{"compound": "Al1 Ga1 P2", "space_group": "No. 115", "system": "neutral P vacancy, calculated in a cell of 32 atoms", "method": "DFT-PBE", "remark": "doubtful", "net spin moment of the cell [μB]": 0.473, "largest spin moment on one atom [μB]": 0.061}
{"compound": "Ba2SrTi3O9", "space_group": "P4mm", "system": "neutral Ti vacancy (site 1 of 3), 30-atom cell", "method": "DFT-PBEsol", "remark": "doubtful", "net spin moment of the cell [μB]": 0.026, "largest spin moment on one atom [μB]": 0.023}
{"compound": "Mg1 Se2 Sr1", "space_group": "No. 166", "system": "Ag incorporated on the Sr sublattice, -1.5% biaxial strain in the (0001) plane (cubic {111}), 1 in 7 substituted", "method": "PBE+D3", "remark": "doubtful", "net spin moment of the cell [μB]": 0.004, "largest spin moment on one atom [μB]": 0.000}
{"compound": "In2 P1 Sb1", "space_group": "No. 156", "system": "neutral Sb-on-In antisite defect (next to 1 P and 3 Sb), calculated in a cell of 36 atoms", "method": "DFT-PBE", "remark": "doubtful", "net spin moment of the cell [μB]": 0.498, "largest spin moment on one atom [μB]": 0.076}